First-principles data

With revPBE, we obtain for trigonal GaAlAs₂ (gallium aluminum arsenide) (#156) a modulus of rigidity (Hill average) of 38.22 GPa, a VRH Young's modulus of 95.01 GPa, an elastic constant C11 of 117.8 GPa, an elastic constant C12 of 39.55 GPa and an elastic constant C13 of 26.40 GPa.